Simulation summary

rVV10 predicts that S1 Se3 Te2 Ti3 [P3m1] (remark: without LO-TO splitting) has a highest zone-center phonon frequency of 316 cm⁻¹.

MS1 predicts that Cu1 In1 Pt2 [P4/mmm] has a formation energy of -0.38 eV per atom.

MS1 gives Cs3 H4 K1 [Pm-3m] a formation energy of -0.25 eV per atom.

EAM (force field) predicts that Al1 Cu2 Ni1 [P4/mmm] has a shear modulus (Hill average) of 20.41 GPa, a Young's modulus (Hill average) of 56.19 GPa, an elastic constant C11 of 87.35 GPa, an elastic constant C12 of 68.92 GPa, an elastic constant C13 of 71.46 GPa and an elastic constant C33 of 85.19 GPa.

PET-OMat-S (machine-learned potential) gives Ba1 Mg1 Sc2 [Fm-3m] a volume of 29.8 Å³ per atom.

r2SCAN meta-GGA gives Sr8RuIr3 [Pm-3m] (-1% uniaxial strain along [111]) a density of states within about 0.4 eV of the Fermi level of 0.723 states/eV per atom, an energy relative to the unstrained cell of 0.196 meV/atom and a uniaxial stress, positive in tension of -0.215 GPa.

r2SCAN meta-GGA predicts that MgTe [F-43m] (+2% uniaxial strain along [001]) has a lowest optical phonon at the zone centre (negative if imaginary) of 235.1 cm⁻¹, a mean electronic relative permittivity of 4.958, a long-wavelength refractive index (mean over directions) of 2.227 and a birefringence (extraordinary less ordinary index) of 0.010.

HSE06 hybrid DFT predicts that Fe2 Y3 Zn1 [P4/mmm] has a net magnetic moment of 0.90 μB per atom.

DFT-LDA gives Cu1 In2 [Fm-3m] a density of states within about 0.4 eV of the Fermi level of 0.312 states/eV per atom.

HSEsol predicts that In2Ga2NSb3 [P3m1] (on the lattice of In2Al2NSb3) has a computed band gap of 0.00 eV.

HSE06 hybrid DFT gives Co2 Ga2 Ge1 [P-3m1] a computed band gap of 0.00 eV.

BLYP predicts that HfPd4Au [F-43m] has a formation energy of -0.41 eV per atom.

HSE06 hybrid DFT gives Ag1 Ba1 O2 [Cmmm] a volume of 16.7 Å³ per atom.

PET-OMAD-S (machine-learned potential) gives Al1 Ga1 In2 S4 [P1] a lowest optical phonon at the zone centre (negative if imaginary) of 43.93 cm⁻¹.

MEAM (force field) gives C1 Si3 [P-6m2] a volume of 15.1 Å³ per atom.

r2SCAN meta-GGA gives Cu2 Ge1 Mg1 Se1 Te3 [Cm] (on the lattice of MgCu2SiTe3Se) (remark: without LO-TO splitting) a highest zone-center phonon frequency of 284 cm⁻¹.

LAK gives Ba2 O1 Sn1 Sr1 [P4/mmm] a volume of 32.2 Å³ per atom.

BLYP predicts that Au1 Hf1 Ni4 [F-43m] has a volume of 13.8 Å³ per atom.

r2SCAN+rVV10 gives Ag2 Al5 [C2/m] a volume of 16.4 Å³ per atom.

SOGGA gives wurtzite cadmium(II) oxide [P6<sub>3</sub>mc] (+2% uniaxial strain along [1-100]) a lowest optical phonon at the zone centre (negative if imaginary) of 55.17 cm⁻¹.

rev-vdW-DF2 predicts that Ni1 Pd1 Si2 [Pmc2<sub>1</sub>] has a computed band gap of 0.00 eV.

rVV10 predicts that I6 Pb2 Sn1 [C2/m] has a volume of 42.6 Å³ per atom.

MACE-MPA-0 (machine-learned potential) predicts that Ba2Mg2Al5Ga [C222] has a bulk modulus of 40 GPa.

DFT (PBEsol) gives Ba2 Bi2 O2 Te3 [C2/m] (remark: doubtful) a static dielectric constant of 36.1.

DFT-LDA gives Ge1 La1 P1 Ru2 [I4mm] a volume of 17.2 Å³ per atom.

r2SCAN meta-GGA gives Au1 Cu1 Zn2 [Pmmn] an electron-phonon coupling constant λ of 0.376 and an electrons' mean free path at 300 K of 15.15 nm.

DFT (PBEsol) predicts that Cu1 Ni1 Ru1 Ta1 [Pmmm] has a bulk modulus of 246 GPa.

HSE06 hybrid DFT gives Ag2 At6 Cu1 Li3 [P31m] a formation energy of -0.98 eV per atom.

DFT (PBEsol) predicts that Cl4 La4 S1 Se3 [Pm] (remark: doubtful) has a mean electronic relative permittivity of 7.099 and a long-wavelength refractive index (mean over directions) of 2.664.

r2SCAN meta-GGA gives Al2 I1 Li1 S3 [Cm] (remark: without LO-TO splitting) a highest zone-center phonon frequency of 467 cm⁻¹.

PET-OMat-S (machine-learned potential) gives C49 TiSi2 [Cmcm] (+1.5% uniaxial strain along [001]) (remark: without LO-TO splitting) a highest zone-center phonon frequency of 438 cm⁻¹.

MS-B86bl predicts that CoSi [P63/mmc] (remark: doubtful: it includes the strain energy of another functional's geometry) has an energy relative to the P213 structure of 291.1 meV/atom.